Simulation summary

According to DFT (r2SCAN), MgHg3Te4 [P-43m] (remark: doubtful) has an orientation-averaged phonon thermal conductivity at 300 K for isotopically pure material of 0.842 W/m·K.